First-principles data

The B_i-H_i defect pair in Cu (copper) (Fm-3m, #225) (supercell size: 108 sites) was studied in PBEsol on rescaled r2SCAN geometries (remark: not checked against measurements; the lone B has another site of nearly the same energy), where its E_b of the most stable configuration found (E_b > 0 for attraction) equals 0.011 eV.
one Pb atom on a substrate-free 1H-WSe2 single layer with an isolated Se vacancy in the upper atomic plane of Se was studied in HSE06+rVV10 on r2SCAN+rVV10 geometries (remark: the same calculation in r2SCAN+rVV10 missed its lab check), where its binding strength at the deepest site, measured from the isolated atom (positive if bound) equals 3.38 eV, its energy at the penetration transition state, referenced to the free atom equals 3.77 eV, its energy at the most stable site relative to an adatom on the pristine sheet equals -2.43 eV and its ΔE_TS for passing through the sheet (ref. adatom on pristine sheet) equals 4.72 eV.
Within r²SCAN, the Ti-F pair (Ti on Al's site and F off-centre on a vacant Al site) in Al (Fm-3m) (108-site supercell, 3.52 Å apart, on lattice sites 3.99 Å apart, sharing 2 host neighbours, F beside 3 Al) (remark: this method missed its lab check on indium's pairs in Cu and Ag; may include binding to the vacancy beside F; the interaction reaches far, so further shells and periodic images may matter; may not be converged with the k-mesh) is found to have a binding energy (positive for attraction) of 0.100 eV.
one lithium atom on an unsupported, defect-free monolayer of InSe was studied in HSE06+rVV10 on r2SCAN+rVV10 geometries (remark: the same calculation in r2SCAN+rVV10 missed its lab check; may not be converged), where its binding strength at the deepest site, measured from the isolated atom (positive if bound) equals 1.53 eV and its energy at the penetration transition state, referenced to the free atom equals -0.43 eV.
Within HSE06+rVV10 on r2SCAN+rVV10 geometries, Sb adatom on free-standing O-doped 1H-WSe2 monolayer (one upper-face Se replaced by O) (remark: the same calculation in r2SCAN+rVV10 missed its lab check) is found to have a binding strength at the deepest site, measured from the isolated atom (positive if bound) of 0.45 eV, an energy at the penetration transition state, referenced to the free atom of 4.46 eV, an energy at the most stable site relative to an adatom on the pristine sheet of -0.14 eV and a ΔE_TS for passing through the sheet (ref. adatom on pristine sheet) of 4.77 eV.
Interstitial C paired with Ti substituting for Al in CuAl2 (copper dialuminide) (I4/mcm, #140) (θ phase structure, 96-site supercell, 1.94 Å apart, sharing 1 host neighbour, C beside 3 Al) was studied in RPBE on rescaled r2SCAN geometries (remark: not checked against measurements; the interaction reaches far, so further shells and periodic images may matter; may not be converged with the k-mesh), where its binding energy (positive for attraction) equals 0.128 eV.
Within r²SCAN, interstitial C paired with Ti substituting for Ru in Ru (ruthenium) (P63/mmc, #194) (supercell size: 96 sites) (remark: not checked against measurements) is found to have an E_b of the most stable configuration found (E_b > 0 for attraction) of 0.497 eV.
Within rev-vdW-DF2 on r2SCAN+rVV10 geometries, Rh on free-standing pristine 1L h-BN under +2% biaxial strain (tensile) (remark: the same calculation in r2SCAN+rVV10 missed its lab check) is found to have a binding strength at the deepest site, measured from the isolated atom (positive if bound) of 1.47 eV and an energy at the penetration transition state, referenced to the free atom of 4.06 eV.
Within r2SCAN+rVV10, one Cu atom on a substrate-free 1H-MoSe2 single layer with an isolated Se vacancy in the upper atomic plane of Se (remark: this method missed its lab check) is found to have a binding strength at the deepest site, measured from the isolated atom (positive if bound) of 3.43 eV, an energy at the penetration transition state, referenced to the free atom of -0.07 eV, an E_f at the lowest-energy site (μ_Cu = bulk Cu) of 0.71 eV, a transition-state energy for passing through the sheet, relative to bulk Cu of 4.06 eV, an energy at the most stable site relative to an adatom on the pristine sheet of -1.81 eV and a ΔE_TS for passing through the sheet (ref. adatom on pristine sheet) of 1.55 eV.
one Al atom on a substrate-free 1H-WSe2 single layer with an isolated Se vacancy in the upper atomic plane of Se was studied in r2SCAN+rVV10 (remark: this method missed its lab check), where its binding strength at the deepest site, measured from the isolated atom (positive if bound) equals 2.83 eV, its energy at the penetration transition state, referenced to the free atom equals 0.43 eV, its E_f at the lowest-energy site (μ_Al = bulk Al) equals 0.90 eV, its transition-state energy for passing through the sheet, relative to bulk Al equals 4.16 eV, its energy at the most stable site relative to an adatom on the pristine sheet equals -1.88 eV and its ΔE_TS for passing through the sheet (ref. adatom on pristine sheet) equals 1.38 eV.
a single Co atom on unsupported monolayer hexagonal BN with a one-ring, six-atom pore was studied in rev-vdW-DF2 on r2SCAN+rVV10 geometries (remark: the same calculation in r2SCAN+rVV10 missed its lab check), where its binding strength at the deepest site, measured from the isolated atom (positive if bound) equals 4.79 eV and its energy at the most stable site relative to an adatom on the pristine sheet equals -4.23 eV.
Within RPBE on r2SCAN+rVV10 geometries, one Mn atom on defect-free freestanding single-layer 1T-TiS2 (remark: the same calculation in r2SCAN+rVV10 missed its lab check) is found to have a binding strength at the deepest site, measured from the isolated atom (positive if bound) of 3.02 eV and an energy at the penetration transition state, referenced to the free atom of -1.00 eV.